Computed values

We ran DFT-HSE06 on Ba2PbTiO6 (Fm-3m) and found that its calculated least direct gap is 3.15 eV, its density is 7.45 g/cm³ and its energy above competing phases is 7 meV/atom. When O1 Se2 U2 (Pnma) is calculated with r²SCAN+rVV10, the volume is 23.2 Å³/atom. When B1 Pt2 Sc1 (P6_222) is calculated with DFT-r2SCAN, the density is 12.29 g/cm³, the cohesive energy is 6.40 eV/atom and the states at Fermi level is 0.16 per eV per atom. We ran DFT-r2SCAN on Mg4 P2 Te1 (Fd-3m) and found that its formation energy is -0.88 eV/atom. When Br5 Cs3 Mg1 (I4/mcm) is calculated with r²SCAN+rVV10, the volume is 38.5 Å³/atom. When CoSb2-type RhP2 is calculated with r²SCAN+rVV10, the density is 6.08 g/cm³, the energy above competing phases is -47 meV/atom and the cohesive energy is 5.05 eV/atom. Experiment gives RhP2 (P21/c) a density of 6.119 g/cm³ (x-ray). When Cr1 F5 K1 Tl3 (R32) is calculated with r²SCAN+U, the magnetic moment is 0.00 μB/atom. When Li2 O4 U1 (C2/m) is calculated with DFT-HSE06, the calculated band gap is 3.77 eV.